1. TiRh3Ga2 (P4/mmm): r2SCAN density of states at the Fermi energy 0.45 per eV per atom
2. Hf5Fe4Zn (P4/mmm): r2SCAN density of states at the Fermi energy 0.44 per eV per atom
3. MgGa2Sn2 (P4/mbm): r2SCAN density of states at the Fermi energy 0.40 per eV per atom
4. NiAs-type VP (P63/mmc): r2SCAN density of states at the Fermi energy 0.38 per eV per atom
5. Hg2NbF6 (P-31m): r2SCAN+rVV10 density of states at the Fermi energy 0.063 per eV per atom
6. K4TlNp3O12 (Im-3m): r2SCAN+U density of states at the Fermi energy 0.024 per eV per atom
7. La2Ni2Si (Immm): r2SCAN density of states at the Fermi energy 0.61 per eV per atom
8. Ca4IrAu (C2/c): r2SCAN density of states at the Fermi energy 0.49 per eV per atom
9. HfZr2In (P4/mmm): r2SCAN density of states at the Fermi energy 0.74 per eV per atom
10. Sc2Pd5In (Pbam): r2SCAN density of states at the Fermi energy 0.65 per eV per atom
11. La4AgC (C2/c): r2SCAN density of states at the Fermi energy 0.78 per eV per atom
12. V7Ni6 (R-3m): r2SCAN density of states at the Fermi energy 0.90 per eV per atom
13. La2Pd5Cu5 (Pmmm): r2SCAN density of states at the Fermi energy 0.31 per eV per atom
14. RhIr2Pt6 (Fmmm): r2SCAN density of states at the Fermi energy 1.42 per eV per atom
15. Y2CuGa3 (Fmmm): r2SCAN density of states at the Fermi energy 0.47 per eV per atom
16. Ni4IrSn (C2/m): r2SCAN density of states at the Fermi energy 0.75 per eV per atom
17. NiAu3As8 (R-3): r2SCAN density of states at the Fermi energy 0.42 per eV per atom
18. RhPt5 (P4/mmm): r2SCAN density of states at the Fermi energy 1.47 per eV per atom
19. hexagonal GdPdAl: r2SCAN density of states at the Fermi energy 0.55 per eV per atom
20. NiRhAuSn (F-43m): r2SCAN density of states at the Fermi energy 0.65 per eV per atom
21. CeNiGa2 (Cmmm): r2SCAN density of states at the Fermi energy 0.79 per eV per atom
22. Hf2Zn3In3 (Pmmm): r2SCAN density of states at the Fermi energy 0.26 per eV per atom
23. Nb5Ni4As4 (I4/m): r2SCAN density of states at the Fermi energy 0.48 per eV per atom
24. Rh2SnAs (Pmn21): r2SCAN density of states at the Fermi energy 0.19 per eV per atom
25. CaPd3Sb2 (C2/m): r2SCAN density of states at the Fermi energy 0.41 per eV per atom
26. Zr3Ta2C5 (R-3m): r2SCAN density of states at the Fermi energy 0.24 per eV per atom
27. Sc5CS5 (C2/m): r2SCAN density of states at the Fermi energy 0.21 per eV per atom
28. CaNiSi (C2/m): r2SCAN density of states at the Fermi energy 0.51 per eV per atom
29. Nb2Ru4Zn3 (P-3m1): r2SCAN density of states at the Fermi energy 0.31 per eV per atom
30. Sr2IrAu3Ge4 (P-4m2): r2SCAN density of states at the Fermi energy 0.48 per eV per atom
31. YIn2Sn (P4/mmm): r2SCAN density of states at the Fermi energy 0.42 per eV per atom
32. Mg2AuGa2 (C2/m): r2SCAN density of states at the Fermi energy 0.29 per eV per atom